First-principles data

PBEsol predicts that spinel Ge<sub>3</sub>N<sub>4</sub> has a theoretical lowest direct bandgap of 2.125 eV.
HSE06@PBE predicts that ordered Ge<sub>1.5</sub>Si<sub>1.5</sub>N<sub>4</sub> (space group C2, no. 5) (-4.5% [001] uniaxial strain, lateral dimensions fixed) has a theoretical lowest direct bandgap of 4.726 eV.
revPBE+D3 gives Ba2InSbSe5 (space group Cmc21) (+2.25% uniaxial strain along [001]) a theoretical lowest direct bandgap of 1.342 eV.
GLLB-SC predicts that PbSiCS (space group R3m) (at 2 GPa) has a theoretical lowest direct bandgap of 1.552 eV.